Computed values

r2SCAN+rVV10 + harmonic transition-state theory on rescaled r2SCAN geometries and vibrations run on niobium subnitride in No. 162, diffusion of interstitial F, fast-diffusion direction, which lies in the (001) plane, HF/H2 atmosphere at 1 bar per gas, dilute-limit model excluding compound formation (remark: not checked against measurements; one hop wasn't confirmed by a DFT saddle, so a barrier may be higher) finished: base-10 logarithm of the permeability in atoms per meter per second at 100 °C = -16.4, base-10 logarithm of the permeability in atoms per meter per second at 400 °C = -1.4, base-10 logarithm of the permeability in atoms per meter per second at 800 °C = 5.6
r2SCAN+rVV10 + harmonic transition-state theory on rescaled r2SCAN geometries and vibrations run on CNTi2 in No. 141, diffusion of interstitial B, fast-diffusion direction, which lies in the (001) plane, B2H6/H2 atmosphere at 1 bar per gas, dilute-limit model excluding compound formation (remark: not checked against measurements) finished: base-10 logarithm of the permeability in atoms per meter per second at 100 °C = -37.2, base-10 logarithm of the permeability in atoms per meter per second at 400 °C = -8.4, base-10 logarithm of the permeability in atoms per meter per second at 800 °C = 5.0
RPBE + harmonic transition-state theory on rescaled r2SCAN geometries and vibrations run on vanadium(IV) carbide in No. 225, diffusion of interstitial F, F replacing C at rest, the C atom kicked out, gas reference HF and H2 at 1 bar each, dilute, no compounds formed (remark: not checked against measurements; run without spin, though r2SCAN would give the crystal moments; the small cell strains the saddle, raising its energy; a lower path may have been missed) finished: base-10 logarithm of the permeability in atoms per meter per second at 100 °C = -67.5, base-10 logarithm of the permeability in atoms per meter per second at 400 °C = -28.9, base-10 logarithm of the permeability in atoms per meter per second at 800 °C = -11.0
r2SCAN+rVV10 + harmonic transition-state theory on rescaled r2SCAN geometries and vibrations run on AlN2Ti in No. 141, diffusion of interstitial S, stable site: S in place of N, N pushed out, fastest path inside the (001) plane, 1 bar partial pressure of both H2S and H2, dilute, no compound forming (remark: not checked against measurements; the small cell strains the interstitial, raising its energy; the small cell strains the saddle, raising its energy; one saddle of the network is mostly a move of host atoms, with an assumed prefactor; a lower path may have been missed) finished: base-10 logarithm of the permeability in atoms per meter per second at 100 °C = -114.3, base-10 logarithm of the permeability in atoms per meter per second at 400 °C = -54.8, base-10 logarithm of the permeability in atoms per meter per second at 800 °C = -27.0
PBEsol + harmonic transition-state theory on rescaled r2SCAN geometries and vibrations run on trinickel aluminide in No. 221, diffusion of interstitial Br, migrating bromine ejects and replaces a lattice nickel atom, exposed to HBr and H2 at 1 bar each, for a hypothetical dilute solution that forms no compound (remark: not checked against measurements; run without spin, though r2SCAN would give the crystal moments; the small cell strains the interstitial, raising its energy; the small cell strains the saddle, raising its energy) finished: base-10 logarithm of the permeability in atoms per meter per second at 100 °C = -71.8, base-10 logarithm of the permeability in atoms per meter per second at 400 °C = -32.2, base-10 logarithm of the permeability in atoms per meter per second at 800 °C = -13.9
r2SCAN+rVV10 + harmonic transition-state theory on rescaled r2SCAN geometries and vibrations run on titanium in No. 194, diffusion of interstitial S, along the fastest axis, which lies in the (001) plane, S2 pressure of 1 bar, dilute-solution approximation, ignoring compound phases (remark: not checked against measurements; beyond the dilute limit, so only a formal value) finished: base-10 logarithm of the permeability in atoms per meter per second at 100 °C = 39.7, base-10 logarithm of the permeability in atoms per meter per second at 400 °C = 29.9, base-10 logarithm of the permeability in atoms per meter per second at 800 °C = 25.4
r2SCAN + harmonic transition-state theory run on OsAl in Pm-3m, I migration by the interstitial mechanism, at rest I takes a site of Al and pushes that atom out, under 1 bar each of HI and H2, as if the solution stayed dilute and no compound formed (remark: not checked against measurements; the lowest interstitial has a host atom off its site, which may take a high barrier to reach; the small cell strains the interstitial, raising its energy; the small cell strains the saddle, raising its energy; one saddle of the network is mostly a move of host atoms, with an assumed prefactor; reaching this path from the most stable site may cost more) finished: base-10 logarithm of the permeability in atoms per meter per second at 100 °C = -141.9, base-10 logarithm of the permeability in atoms per meter per second at 400 °C = -71.4, base-10 logarithm of the permeability in atoms per meter per second at 800 °C = -38.5
PBEsol + harmonic transition-state theory on rescaled r2SCAN geometries and vibrations run on niobium(III) nitride in No. 187, diffusion of interstitial C, stable site: C in place of N, N pushed out, fastest path inside the (001) plane, 1 bar partial pressure of both CH4 and H2, dilute, no compound forming (remark: not checked against measurements) finished: base-10 logarithm of the permeability in atoms per meter per second at 100 °C = -78.1, base-10 logarithm of the permeability in atoms per meter per second at 400 °C = -30.8, base-10 logarithm of the permeability in atoms per meter per second at 800 °C = -8.6
r2SCAN + harmonic transition-state theory run on molybdenum monophosphide in No. 187, diffusion of interstitial B, along [001], the fastest diffusion direction, p(B2H6) = p(H2) = 1 bar, assuming a dilute solution and no compound formation (remark: not checked against measurements) finished: base-10 logarithm of the permeability in atoms per meter per second at 100 °C = -15.6, base-10 logarithm of the permeability in atoms per meter per second at 400 °C = 3.6, base-10 logarithm of the permeability in atoms per meter per second at 800 °C = 12.7
PBEsol + harmonic transition-state theory on rescaled r2SCAN geometries and vibrations run on NbSi2 in P6222, O migration by the interstitial mechanism, in the fastest direction, within the (001) plane, under 1 bar each of H2O and H2, as if the solution stayed dilute and no compound formed (remark: not checked against measurements; reaching this path from the most stable site may cost more) finished: base-10 logarithm of the permeability in atoms per meter per second at 100 °C = -14.7, base-10 logarithm of the permeability in atoms per meter per second at 400 °C = 0.5, base-10 logarithm of the permeability in atoms per meter per second at 800 °C = 7.8
RPBE + harmonic transition-state theory on rescaled r2SCAN geometries and vibrations run on iridium monosilicide in No. 62, diffusion of interstitial F, parallel to [010], the direction of highest diffusivity, in 1 bar HF + 1 bar H2, treated as a dilute solid solution with no compound phases, at equilibrium F replaces one Si and pushes it off its site (remark: not checked against measurements; the barrier along one axis is at rougher settings; one hop wasn't confirmed by a DFT saddle, so a barrier may be higher) finished: base-10 logarithm of the permeability in atoms per meter per second at 100 °C = -37.8, base-10 logarithm of the permeability in atoms per meter per second at 400 °C = -13.4, base-10 logarithm of the permeability in atoms per meter per second at 800 °C = -2.0
r2SCAN + harmonic transition-state theory run on tantalum(III) nitride in No. 187, diffusion of interstitial Br, in its stable configuration Br displaces N and occupies its site, along [001], where diffusion is fastest, Br2 pressure of 1 bar, dilute limit assumed, compound formation neglected (remark: not checked against measurements; the small cell strains the interstitial, raising its energy; the small cell strains the saddle, raising its energy; a lower path may have been missed; reaching this path from the most stable site may cost more) finished: base-10 logarithm of the permeability in atoms per meter per second at 100 °C = -215.3, base-10 logarithm of the permeability in atoms per meter per second at 400 °C = -111.6, base-10 logarithm of the permeability in atoms per meter per second at 800 °C = -63.6
r2SCAN+rVV10 + harmonic transition-state theory on rescaled r2SCAN geometries and vibrations run on Nb4N3 in I4/mmm, Cl migration by the interstitial mechanism, on the way Cl takes a site of N and pushes that atom out, in the fastest direction, along [001], under 1 bar of Cl2, as if the solution stayed dilute and no compound formed (remark: not checked against measurements; the small cell strains the saddle, raising its energy; a lower path may have been missed) finished: base-10 logarithm of the permeability in atoms per meter per second at 100 °C = -70.8, base-10 logarithm of the permeability in atoms per meter per second at 400 °C = -31.3, base-10 logarithm of the permeability in atoms per meter per second at 800 °C = -13.0
RPBE + harmonic transition-state theory on rescaled r2SCAN geometries and vibrations run on nickel disilicide in No. 225, diffusion of interstitial O, p(H2O) = p(H2) = 1 bar, assuming a dilute solution and no compound formation (remark: not checked against measurements) finished: base-10 logarithm of the permeability in atoms per meter per second at 100 °C = -11.5, base-10 logarithm of the permeability in atoms per meter per second at 400 °C = 2.9, base-10 logarithm of the permeability in atoms per meter per second at 800 °C = 9.7
PBEsol + harmonic transition-state theory on rescaled r2SCAN geometries and vibrations run on platinum dialuminide in No. 225, diffusion of interstitial Cl, Cl replacing Pt at rest, the Pt atom kicked out, gas reference HCl and H2 at 1 bar each, dilute, no compounds formed (remark: not checked against measurements; the lowest interstitial has a host atom off its site, which may take a high barrier to reach; in the undisturbed crystal it would dissolve less, bind to vacancies much more strongly and perhaps move faster; an unconverged hop may be higher; reaching this path from the most stable site may cost more) finished: base-10 logarithm of the permeability in atoms per meter per second at 100 °C = -27.8, base-10 logarithm of the permeability in atoms per meter per second at 400 °C = -7.4, base-10 logarithm of the permeability in atoms per meter per second at 800 °C = 2.1
r2SCAN + harmonic transition-state theory run on Al3Ni2 in No. 164, diffusion of interstitial F, along the fastest axis, which lies in the (001) plane, F2 pressure of 1 bar, dilute-solution approximation, ignoring compound phases (remark: not checked against measurements; the barrier within one plane is at rougher settings; one saddle of the network is mostly a move of host atoms, with an assumed prefactor; one hop wasn't confirmed by a DFT saddle, so a barrier may be higher; reaching this path from the most stable site may cost more; beyond the dilute limit, so only a formal value) finished: base-10 logarithm of the permeability in atoms per meter per second at 100 °C = 37.1, base-10 logarithm of the permeability in atoms per meter per second at 400 °C = 28.6, base-10 logarithm of the permeability in atoms per meter per second at 800 °C = 24.8